We ran ωB97X-D3(BJ) on gaseous InMe(CF3)⁺ (singlet, cation of: methyl(trifluoromethyl)indium) and found that its Hirshfeld partial charge on indium is 0.96 e, its Hirshfeld charge on the CH₃ ligand is 0.07 e and its net Hirshfeld charge on the CF3 ligand is -0.02 e.
When the Sr + Os system (two neutral atoms in free space) (lowest state identified, spin-unrestricted SCF) is calculated with scalar-relativistic r2SCAN, the number of unpaired electrons (n_α − n_β) at r = 0.8 Å is 0.00, the number of unpaired electrons (n_α − n_β) at r = 0.9 Å is 0.00, the number of unpaired electrons (n_α − n_β) at r = 1 Å is 0.00, the number of unpaired electrons (n_α − n_β) at r = 1.1 Å is 0.00, the number of unpaired electrons (n_α − n_β) at r = 1.2 Å is 0.00 and the number of unpaired electrons (n_α − n_β) at r = 1.3 Å is 0.00.
When lanthanum on the zinc site (La(Zn)) in ordered inverse spinel Zn₂SnO₄ (P4₁22, #91) (substitutional on Wyckoff letter c (multiplicity 4), oxygen coordination number 4, mean neighbour distance 1.99 Å) is calculated with HSE06 hybrid DFT, the nearest-neighbour La–O distance, charge state +1 is 2.20 Å and the off-centre displacement of the La atom at charge +1 is 0.05 Å.
When an oxygen vacancy adjacent to a lanthanum vacancy (V(O)–V(La)) in rhombohedral LaAlO₃ (minimum-energy configuration at every charge state) is calculated with HSEsol (remark: rough, as the host's stress is far from linear; depends on the cell's size; not checked against measurements), the trace of the relaxation volume tensor for q = +1, E_F at the VBM is 2.4 Å³, the defect relaxation volume in charge state +1 at E_F = E_CBM is 0.6 Å³, the biaxial strain coefficient of the formation energy ((001) plane, tensile strain positive) in charge state +1, Fermi energy at the valence-band maximum is 96 meV/%, the minimum ∂E_form/∂ε over orientations, uniaxial tension along [100] with lateral relaxation, charge state +1, Fermi level at E_v is -43 meV/% and the maximum strain derivative of the defect formation energy over orientations, uniaxial tension along [100], charge state +1, Fermi level at the VBM is 52 meV/%.
We ran HISS on interstitial O in amorphous In-Ga-O with an In/Ga atomic ratio of 1/2 (at a site where it rests at charge 0 as a peroxide ion, with O bonded to Ga at 1.95 Å, In at 2.31 Å, In at 2.54 Å, and O bonded to In at 2.19 Å, In at 2.22 Å, In at 2.49 Å, Fermi level at the conduction band minimum, against ½O2) (remark: a learned potential made the glass; not checked against measurements, and a related check on crystals missed; a single hole may be bound too weakly; one site in one model) and found that its formation energy at charge -1 is -0.81 eV.
When the reaction Hf(NEtMe)4 → HfC12H32N4(H)* (in which the surface's O-H bond parts, with what it took from the surface in brackets; Hf(NEtMe)4 = tetrakis(ethylmethylamido)hafnium) at a full inhibitor layer of (dimethylamino)trimethylsilane (bound by SiMe3(NMe2) + H* → SiC3H9* + C2H7N; 2.5 per nm²) on a-HfO₂ (6.7 OH/nm²) (A = 1.19 nm² per cell) is calculated with rev-vdW-DF2//r2SCAN+rVV10 (remark: not checked against measurements; a product has no bond to the surface, and might desorb; one patch of a glass that a learned potential made), the ΔE_r for forming the adsorbed products from the non-interacting reactants is -0.38 eV.
We ran ωB97M-V/SMD//B3LYP-D4 with no outer waters on [IrCl₃(H₂O)₃]⁺ dissolved in water (doublet state, octahedral geometry) and found that its Ir–Cl Wiberg bond index (min) is 0.69, its max Wiberg BO for Ir–Cl bonds is 0.82, its smallest WBI between Ir and a coordinated water molecule is 0.30 and its largest Ir–water Wiberg bond order is 0.34.
When wurtzite AlN with La on 16.7% of the cation sites, with the dopants filling adjacent basal planes in turn (stress-free, Al40La8N48 cell) is calculated with r2SCAN+rVV10 (remark: not checked against measurements), the a-axis length is 3.222 Å and the c lattice parameter is 5.289 Å.
When a gallium vacancy adjacent to oxygen on the nitrogen site (V(Ga)–O(N)) in wurtzite GaN (P6₃mc, #186) (charge +1, spin 3/2, about Cs symmetry, nucleus: Ga with 4 N at 1.93 to 1.94 Å, 1.93 Å from the atom with the most spin, mean of 2 alike, the lower in isotropic coupling's size of 2 such) is calculated with HSE06 hybrid DFT (remark: a state with opposed spins is lower; the ground state is unsure; the isotropic part lacks core polarization), the A_iso(⁶⁹Ga) is -35.3 MHz and the axial hyperfine coupling constant b of ⁶⁹Ga (with A∥ = a + 2b) is -0.34 MHz.
We ran BEEF-vdW on rescaled rev-vdW-DF2 geometries on W substituting for one Co atom at a depth of 3.8 Å in Si-terminated CoSi₂(111) (W shifts off the site during geometry optimization) (remark: the same calculation in rev-vdW-DF2 missed its lab check on pure metals; the thin clean slab is slightly more stable with its upper planes slid) and found that its E_sub (W from W(s), Co to FM Co(s)) is 2.47 eV.
When an O atom (bonded to 1 Ga and 3 Zn at 1.85 to 2.10 Å) (the higher in coupling of 2 such) in amorphous phase of In-Ga-Zn-O with 1:1:4 cation stoichiometry (quenched structure 1, no defects) is calculated with r2SCAN meta-GGA (remark: such values missed their lab check; a learned potential made the glass), the ¹⁷O NMR quadrupolar coupling parameter C_Q is 2.33 MHz and the asymmetry parameter η of the electric field gradient tensor is 0.56.
When the reaction MoBr* → Mo* + Br* on Si-terminated tetragonal MoSi2(112) precovered with 7.3 Si per nm² (1.24 nm² cell) is calculated with harmonic transition-state theory on optB88-vdW//rev-vdW-DF2 (remark: the same calculation in rev-vdW-DF2 missed its lab check on clean surfaces' barriers; the search may have missed a lower arrangement of the layer; only an estimate, as no saddle converged), the log10(k_f/s⁻¹) at 200 °C is 8.0, the log10(k_f/s⁻¹) at 300 °C is 8.7 and the log10(k_f/s⁻¹) at 400 °C is 9.3.
We ran DFT (PBEsol) on TiO₂ in the rutile structure with Hf occupying 6 of the Ti sites in 8 formula units (one special quasirandom structure, stress-free, monoclinic Cm, axes of the ideal rutile cell ordered a ≤ b) (remark: not checked against measurements) and found that its unit-cell dimension a is 4.783 Å, its unit cell parameter b is 4.783 Å, its unit cell parameter c is 3.144 Å, its V per formula unit is 35.96 Å³ and its maximum angular distortion of the unit cell from 90° is 0.4 deg.
We ran r2SCAN ΔSCF on r2SCAN+rVV10 geometries on an O atom (bonded to H and C, and to Si of the surface) of intact adsorbed iPrOH on SiO₂ (amorphous, dried, strained and exposed Si, free OH: 1.4/nm²) (areal coverage of 0.69 per square nanometer) (remark: not checked against measurements; one small patch, and a learned potential made the glass; the surface is metastable, as it has a lower form; at best metastable, as a reacted form is lower) and found that its core-level O 1s binding-energy shift (relative to O bonded to H and C in gaseous iPrOH) is 2.56 eV, its initial-state part of the O 1s shift (relative to O bonded to H and C in gaseous iPrOH) is 3.76 eV and its final-state (screening) part of the O 1s shift (relative to O bonded to H and C in gaseous iPrOH) is -1.20 eV.
When the gas-phase silylation Mo(CH2CHCH2)Cp(CO)2 + SiH4 → Mo(CH2CHCH2)(SiH3)(CO)2 + CpH is calculated with ωB97X-D3(BJ), the singlet TS entropy relative to isolated reactants (T = 298 K, p = 1 bar) is -145.3 J/(mol K) and the zero-point energy correction to the activation enthalpy from separated reactants (singlet pathway) is -1.5 kJ mol⁻¹.
When polar orthorhombic (Pca21) HfO2 with Sc on 6.25% of the cation sites and F on 3.12% of the anion sites (stress-free, one quasi-random Hf30Sc2O62F2 cell) is calculated with HSE06 hybrid DFT (remark: not checked against measurements), the ε_∞ (mean) is 4.35.
When the etch step *In + *PH2 + HF(g) → *In-F + PH3(g) (HF turning PH2 into PH3; once the site has reacted with 1 HF) on InP(100)-(2×2), ending in P dimers with one H each (surface area of 1.39 nm² per cell) is calculated with r2SCAN+rVV10 (remark: not checked against measurements), the adsorption energy before reaction (negative if bound) is -0.57 eV and the overall reaction energy, separated reactants to separated products is 1.85 eV.
We ran ωB97M-V//PBE0-D3(BJ) on the gas-phase reaction Zr(NMe2)4(thf) → Zr(NMe2)4 + THF (thf: tetrahydrofuran) (remark: not checked against measurements) and found that its bond dissociation enthalpy, ΔH_298 is 57.2 kJ mol⁻¹, its ΔG_rxn at 298 K and 1 bar is 2 kJ mol⁻¹, its ΔG_rxn at 500 K and 1 bar is -36 kJ mol⁻¹ and its ΔG_rxn at 700 K and 1 bar is -73 kJ mol⁻¹.
When perovskite SrTiO₃ with 1 Ga and 1 Ta both substituting for Ti per 8 formula units (most favorable arrangement found, cell and ions relaxed, space group R3̄, referred to pseudo-cubic axes a ≤ b ≤ c) is calculated with DFT-LDA (remark: not checked against measurements; functionals disagree on whether it's polar; omits the quantum motion that keeps real SrTiO3 non-polar; includes local shifts around the defects), the P_ionic from formal oxidation states is 0.0 μC/cm2.
We ran ωB97M-V/SMD//B3LYP-D4 with no outer waters on aqueous [PdCl4]²⁻ (square planar, singlet) and found that its IAO-derived charge on the palladium atom is 0.66 e and its mean IAO partial charge on the Cl ligands is -0.66 e.
When one H2O molecule in a-Al₂O₃ (most stable location in one simulation box, center-to-nearest-atom distance in undisturbed glass: 1.59 Å, shortest contact: H···O 1.64 Å) is calculated with rev-vdW-DF2 on r2SCAN+rVV10 geometries (remark: not checked against measurements; a learned potential made the glass; bonds of the glass change; for the intact gas, which may also react with the glass), the solution energy E_sol (gas-phase reference, negative = bound) is -0.97 eV.
We ran LAK + Landauer transport on Cl at the symmetric Σ11 (113)[11̄0] tilt GB in face-centered cubic Cu (on Cu sites, solute coverage 4.72 atoms/nm²) (remark: the same calculation in r2SCAN missed its lab check on pure metals' clean boundaries; may not be converged) and found that its RA_doped − RA_clean is 0.835 fΩ m², its resistance–area product (RA) is 0.902 fΩ m², its ⟨R⟩, average electron reflection probability is 50.5 % and its Landauer G/A is 0.5600 ×10¹⁵ S/m².
When H_i near the SiO₂/Si₀.₇₅Ge₀.₂₅(110) interface, Si₀.₇₅Ge₀.₂₅ strained to Si (0.6 Å into the Si0.75Ge0.25 from interface 2, bonded to 1 O at charge +1, bonded to 1 Si at charge -1) is calculated with HSE06 hybrid DFT (remark: one site in one model; one charge is only metastable; its depth differs with its charge; this method missed its lab check), the energy of the +1/0 transition level relative to the valence-band edge of Si₀.₇₅Ge₀.₂₅ is 0.91 eV, the CTL (+1/0) depth below the Si₀.₇₅Ge₀.₂₅ CBM is -0.01 eV, the (+1/0) charge transition level above the a-SiO₂ VBM is 4.77 eV and the (+1/0) charge transition level below the CBM of amorphous SiO₂ is 2.70 eV.
We ran scalar-relativistic ωB97M-V on the Zr + La system (two neutral atoms in free space) (lowest state found, referenced to the free atoms) (remark: not checked against measurements) and found that its potential energy of interaction with the atoms 1.4 Å apart is 50.47 eV, its potential energy of interaction with the atoms 1.5 Å apart is 32.31 eV, its potential energy of interaction with the atoms 1.6 Å apart is 20.21 eV, its potential energy of interaction with the atoms 1.8 Å apart is 6.294 eV, its potential energy of interaction with the atoms 2 Å apart is 0.368 eV and its potential energy of interaction with the atoms 2.2 Å apart is -1.821 eV.